Compound; System; Theory; Remark; Adsorption energy prior to reaction, negative for binding [eV]; Energy of reaction between isolated reactants and isolated products [eV]; Reaction energy ΔE, separated reactants → adsorbed products (before desorption) [eV]; Energy needed to release the adsorbed product into the gas phase [eV]
H-covered Si(001)-2×1; "reaction BCl3(g) + H* → BCl2* + HCl(g) (exchange with a surface group; the two bonds swap partners) at a surface Si atom, 2.36 nm² cell"; ωB97M-V//r²SCAN+rVV10; not checked against measurements; -0.32; 0.55; 0.35; 0.20
hydroxylated (101) surface of α-cristobalite SiO2, 4.9 OH nm⁻², all single silanols; "reaction O-SiMe3* + BCl3 → O-BCl2* + SiMe3Cl (inhibitor's displacement; following O-H* + SiMe3(NMe2) → O-SiMe3* + HNMe2; the grafted Si is bonded to one O of the surface), 1.63 nm² cell"; rev-vdW-DF2//r²SCAN+rVV10; not checked against measurements; -0.56; -0.28; -0.78; 0.51